Computed values

r2SCAN meta-GGA run on N dopant at the O site of amorphous In-Zn-O with cation ratio In:Zn = 1:2 (remark: a learned potential made the glass; not checked against measurements, and a related check on crystals missed; a single hole may be bound too weakly) finished: transition energy E(+1/0), standard deviation over sites = 0.29 eV, transition energy E(0/-1), standard deviation over sites = 0.26 eV, standard deviation of ε(+1/0) − E_VBM across sites = 0.32 eV, standard deviation of ε(0/-1) − E_VBM across sites = 0.29 eV
PBEsol ΔSCF on r2SCAN+rVV10 geometries run on β-Si3N4(0001) surface with 6.0 NH2 and 6.0 NH groups per nm², C atom (in C2H6In; bonded to 3 H and In; one of 2 alike) of the adsorbed product of the step N-H* + InMe3 → N-InMe2* + CH4, coverage 0.67 per nm² (remark: its lab check passed, but had no case like this; the product may have lower forms) finished: C 1s binding energy (referenced to the vacuum level of the adsorbate-free surface, calibrated to one measured line) = 287.45 eV
transition-state theory on r2SCAN on r2SCAN+rVV10 geometries run on carbon-doped oxide (SiCOH) with two CH3 for every three Si (amorphous Si27C18O45H54 model), one CO molecule (remark: not checked against measurements; the glass is a bond-switching model; uncertain by an order of magnitude or more; a real film may be far more permeable; in some cells a lower path may be missing, or the top is approximate, as no saddle converged, or one of the path's saddles is unconfirmed, so the barrier may be too low) finished: lg P at 25 °C (permeability P in mol/(m·s·Pa), dilute permeant, median over 5 cells) = -21.2, lg P at 200 °C (permeability P in mol/(m·s·Pa), dilute permeant, median over 5 cells) = -18.8, lg P at 400 °C (permeability P in mol/(m·s·Pa), dilute permeant, median over 5 cells) = -17.5
LDA on r2SCAN+rVV10 geometries run on P4mm BaTiO3(001) ferroelectric capacitor with RuO2-terminated SrRuO3(001) top and bottom electrodes in short circuit, 17 cation planes thick, ending in BaO, cubic perovskite SrRuO3 strained to fit the film, abrupt single-domain model, with La in place of all the outermost cations at its top interface, polarized away from the top interface (remark: the same calculation in HSE06 missed its lab check; sensitive to spin; a band edge is near the Fermi level in r2SCAN+rVV10, so carriers may spill into the film) finished: n-type SBH (polarization away from the interface) = 0.17 eV, electron barrier height for polarization directed toward the interface = -0.07 eV, p-type SBH (polarization away from the interface) = 1.61 eV, hole barrier height for polarization directed toward the interface = 1.84 eV
PBEsol ΔSCF on r2SCAN+rVV10 geometries run on hydroxylated α-Al2O3(0001) surface with 15.3 bridging OH groups per nm², F atom (bonded to Al; one of 3 alike) of intact adsorbed AlF3, coverage 0.73 per nm² (remark: not checked against measurements) finished: ΔBE(F 1s) vs. F bonded to Al in AlF3(g) = -3.16 eV
r2SCAN on r2SCAN+rVV10 geometries run on a free-standing (110) film of 8 cation layers cut from monoclinic (P21/c) HfO2, with 3 HCl taken up on each face per 38 Å² cell (remark: not checked against measurements; some molecules are loosely bound and turn easily; sensitive to the arrangement of H) finished: absolute electrostatic potential energy difference between the vacuum regions on either side of the slab = 0.04 eV
ωB97M(2) with measured sublimation enthalpies and rev-vdW-DF2's formation energy of the solid run on reaction TaCp(CO)4(g) + 2 SiHCl3(g) + 9/2 H2(g) → TaSi2(s) + 5/2 C2H4(g) + 4 CO(g) + 6 HCl(g) (remark: the same calculation in ωB97M-V missed its lab check) finished: reaction enthalpy ΔH at T = 298 K = 5.95 eV
RPBE//r2SCAN+rVV10 run on clean Cu(111), reaction Ru(EtCp)(NC4H4) → C11H12NRu* + H* (by C-H scission; Ru(EtCp)(NC4H4) = (ethylcyclopentadienyl)(pyrrolyl)ruthenium), 0.88 nm² cell (remark: r2SCAN+rVV10 missed its lab check on barriers; a lower, reacted state exists; crowded by its periodic images) finished: energy barrier with respect to the adsorbed state = 2.75 eV
r2SCAN+rVV10//rev-vdW-DF2 run on BH adsorbed on Mo(110) precovered with 8.9 Cl per nm², 1.12 nm² cell (remark: the same calculation in rev-vdW-DF2 missed its lab check on clean surfaces) finished: ΔEf [BH3(g)/H2(g) reference] = -1.13 eV, change in E_ads with respect to the pristine surface (positive = less strongly bound) = 0.67 eV
DFT (PBEsol) run on Re at the coincidence interface of Mo(110) with β-Si3N4(0001), one solute atom per 1.05 nm², matched at 15:2 surface cells, rotated by 19.5°, Si3N4 strained by 3.6% and 1.5% (remark: the same calculation in r2SCAN missed its lab check; an idealized interface, with no sites tried inside the Si3N4; the fracture surfaces are metastable; includes a transfer of charge that parted faces wouldn't have) finished: free-surface minus interface segregation energy per solute atom (Rice-Wang, negative = embrittling), with the solute on the Si3N4 fracture surface = 1.48 eV
DFT (PBEsol) run on O-deficient perovskite SrTiO3 with 1 O-site vacancy and 2 O-site N per 8 f.u., lowest arrangement found, stress-free, space group P1, pseudocubic axes a ≤ b ≤ c (remark: the same calculation in PBEsol on the r2SCAN+rVV10 structure missed its lab check) finished: electronic dielectric constant along a = 6.21, high-frequency dielectric constant along b = 6.26, ε∞ along c = 6.42
PBEsol on r2SCAN geometries run on aluminum arsenide (AlAs) (F-43m, cubic), intrinsic stacking fault (ISF) on (111), in a short supercell (remark: the same calculation in r2SCAN missed its lab check on alloys) finished: fault energy per unit area = 17.0 mJ/m²
transition-state theory on optB88-vdW//r2SCAN+rVV10 run on bare Ru(0001), reaction Hf(NEtMe)4 → C12H31HfN4* + H* (by C-H scission; Hf(NEtMe)4 = tetrakis(ethylmethylamido)hafnium) at a full inhibitor layer of ethanol (bound by EtOH → C2H5O* + ½ H2; 5.7 per nm²), 1.57 nm² cell, gas at 10 Pa (remark: not checked against measurements; a product has no bond to the surface, and might desorb; an unconfirmed saddle; assumes that the H is carried off; the inhibitors move aside, over an unknown barrier; with estimated vibrations) finished: log10 of the net rate per site in s⁻¹ at 150 °C, ignoring competing reactions = -15.9, log10 of the net rate per site in s⁻¹ at 250 °C, ignoring competing reactions = -14.2, log10 of the net rate per site in s⁻¹ at 350 °C, ignoring competing reactions = -13.0
HSE06 on r2SCAN geometries run on low-density amorphous InGaZnO4 (5.24 g/cm³), H atom (of a hydroxyl; nearest O at 0.967 and 2.83 Å; its O has Zn at 2.15 Å (which has 5 O), In at 2.21 Å (6 O), In at 2.31 Å (5 O)) at interstitial H (charge -1; as a hydroxyl; nearest metals Zn at 2.6 Å, In at 2.7 Å, In at 2.7 Å, Ga at 3.0 Å and Ga at 3.3 Å) (remark: such values missed their lab check, which had only other elements; a learned potential made the glass; metals trap two of the electrons, and in HSE06 such forms are almost never as stable as charge +1; includes a lasting rearrangement of the glass) finished: C_Q (e²qQ/h) of ²H = 0.305 MHz, η (EFG) = 0.02
r2SCAN+rVV10 run on clean GaN(10-10) surface, surface Ga atom (bonded to 3 N, and to O of the adsorbate; 0.1 Å above the adsorbate-free surface's top heavy atom) beside reacted MeOH (split into CH3O (on Ga) and H (on N)), coverage 1.01 per nm² (remark: other products may be lower) finished: minimum Ga–N bond length = 1.94 angstrom, largest bond length d(Ga–N) = 1.96 angstrom, length of the Ga-O bond to the adsorbed species = 1.80 angstrom
RPBE + harmonic transition-state theory on rescaled rev-vdW-DF2 geometries and vibrations run on outward transport of nitrogen atoms at the IrSi (011) facet terminated by silicon, axes b < a < c, 1.3 N atoms/nm², from its most stable site up to 2.15 Å deep to that on the surface (remark: not checked against measurements; a whole plane shifted sideways, so it may depend on the slab's size) finished: log₁₀ rate constant (s⁻¹) at 200 °C = 5.6, log₁₀ rate constant (s⁻¹) at 300 °C = 6.9, log₁₀ rate constant (s⁻¹) at 400 °C = 7.9
LAK on r2SCAN geometries run on amorphous In-Ga-Zn oxide (In:Ga:Zn = 3:2:1), O atom (bonded to 1 In and 2 Ga; 2.54 Å from the defect) at an O vacancy (charge 0; the missing O was bonded to 2 In and 2 Ga; nearest metals In at 1.9 Å, Ga at 2.2 Å, In at 2.3 Å, Ga at 2.4 Å and In at 2.9 Å) (remark: such values missed their lab check; a learned potential made the glass) finished: C_Q(¹⁷O) = 3.55 MHz
CCSD(T)//ωB97X-D3(BJ) run on dissociative electron ionisation of an isolated YI2(OH) molecule into YI(OH)⁺, atomic iodine and 2 outgoing electrons (remark: not checked against measurements) finished: Eth (thermochemical, 0 K) = 10.00 eV
DFT (PBEsol) run on Σ3 [1-10](111) symmetric tilt grain boundary in NiAl of CsCl type, doped with C on an interstitial site, one solute atom per 0.57 nm² (remark: not checked against measurements) finished: minimum segregation energy over all sites, referenced to an interstitial site in bulk NiAl (negative = attractive) = -1.21 eV
scalar-relativistic PBE0 run on isolated P⁰–Tc⁰ atom pair, lowest electronic state found, head-on collision, by centre-of-mass energy (remark: not checked against measurements) finished: distance of closest approach at 1 eV = 1.643 angstrom, distance of closest approach at 3 eV = 1.579 angstrom, distance of closest approach at 10 eV = 1.442 angstrom, distance of closest approach at 30 eV = 1.252 angstrom, distance of closest approach at 100 eV = 1.006 angstrom, distance of closest approach at 300 eV = 0.773 angstrom
r2SCAN meta-GGA run on beta-Ga2O3 (C2/m), Si on Ga's site, charge +1, on the Ga site with 4 O at 1.84 to 1.87 Å, atom: O with 1 Si at 1.65 Å and 2 Ga at 1.89 to 2.07 Å, 1.7 Å from the defect finished: O Bader charge q (ground state) = -1.48 e, O Bader charge variation ΔQ with respect to the perfect lattice = -0.18 e
r2SCAN meta-GGA run on scandium trialuminide (Al3Sc) (Pm-3m, cubic), freestanding nanowire (growth direction [111], diameter 0.46 nm), 7 atoms per repeat, as Al5Sc2 (remark: partly reconstructed from the ideal cut; magnetic here, unlike the bulk, perhaps spuriously; its moments gain little, and may vanish with more k-points; a lower magnetic state may have been missed) finished: density of states at the Fermi level = 0.636 states/(eV atom)
rev-vdW-DF2 run on HfCl4 on O-precovered Ir(111) (quarter monolayer, fcc hollows, 2×2 periodicity), coverage 0.98 per nm², intact (remark: not checked against measurements) finished: E_slab+ads − E_slab − E_ads,free = -2.06 eV
CCSD(T)//ωB97X-D3(BJ) run on the gas-phase dissociative electron attachment e⁻ + SnCl3Br → SnCl2Br⁻ + Cl (remark: not checked against measurements) finished: Eth (thermochemical, 0 K) = -0.54 eV
rev-vdW-DF2 run on substitutional W on one Si site 1.9 Å below the Si-terminated PtSi(011) surface, axes b < a < c (remark: this method missed its lab check on pure metals) finished: W-for-Si substitution energy vs. solid tungsten and silicon = 3.10 eV, ΔE_seg (this site minus the equivalent site at 5.1 Å depth) = -0.47 eV
rev-vdW-DF2 run on Cu(hfac)2 adsorbed on Al-terminated θ-CuAl2(001) precovered with 3.8 CH3 per nm², 1.83 nm² cell, hfac: hexafluoroacetylacetonate (remark: the surface itself rearranges; it may split as it lands; the search may have missed a lower arrangement of the layer) finished: r_max(O–C), adsorbate-internal bonds = 1.50 angstrom, length of the longest C-C bond within the adsorbed species = 1.53 angstrom, r_max(C–F), adsorbate-internal bonds = 1.39 angstrom
rev-vdW-DF2 run on HCOOH(a) → HCO(a) + OH(a) on the nickel (111) surface (remark: this method missed its lab check) finished: barrier height from the adsorbed reactant to the transition state = 0.72 eV, energy of the activated complex relative to the reactant in the gas phase = 0.05 eV
r2SCAN-D4//ωB97X-D3(BJ) run on gaseous Mo(O)H2, name: dihydridooxomolybdenum (remark: not checked against measurements) finished: IP_vert = 9.39 eV, adiabatic ionization energy = 8.31 eV, vertical EA = 1.21 eV
r2SCAN+rVV10 run on Si(100)-2×1 with both atoms of every dimer capped by a single H, reaction Si-H* + SiMe3(NMe2) → Si-SiMe3* + HNMe2 (ligand exchange on a hydrogen-ended surface), 1.18 nm² cell (remark: not checked against measurements) finished: activation energy with respect to the adsorbed reactant = 1.21 eV, TS energy vs. separated reactants = 0.77 eV, energy barrier of the reverse surface reaction, from adsorbed products = 0.96 eV, overall activation energy, largest rise from any state to a later one, with desorption included = 1.21 eV
HSE06 on r2SCAN+rVV10 geometries run on Pca2₁ Hf0.5Zr0.5O2 with 6.25% B on cation sites, compensated by vacancies on 1.56% of O sites, stress-free, one quasi-random Hf15Zr15B2O63 cell (remark: not checked against measurements) finished: calculated Eg (counting any defect levels) = 5.36 eV
r2SCAN-D4//ωB97X-D3(BJ) run on the gas-phase dissociative electron attachment e⁻ + Hacnac → CH3C(O)CHC(CH3)NH⁻ + CH3, parent molecule: 4-methylamino-3-penten-2-one (remark: not checked against measurements) finished: Eth (thermochemical, 0 K) = 0.84 eV
DFT-LDA run on (Mg, Nb) co-doped SrTiO3 perovskite (1 Mg and 2 Nb on Ti sites per 8 f.u.), lowest arrangement found, stress-free, space group P1, pseudocubic axes a ≤ b ≤ c, single domain at 0 K and fixed strain (remark: the same calculation in r2SCAN+rVV10 missed its lab check; the cell is polar, so this may be a frozen ferroelectric's response; omits the quantum motion that keeps real SrTiO3 non-polar) finished: differential permittivity along a averaged over fields from −1 to +1 MV/cm = 144, electric-field-induced polarisation at 1 MV/cm along the stiffer of the ±a directions = 12.28 μC cm⁻², energy-storage density W at E = 1 MV/cm (E ∥ a, stiffer sense) = 4.76 J/cm³, induced polarization P_ind (1 MV/cm, E ∥ a, softer sense) = 13.05 μC cm⁻², a-axis stored energy density U at 1 MV/cm for the softer polarity = 4.91 J/cm³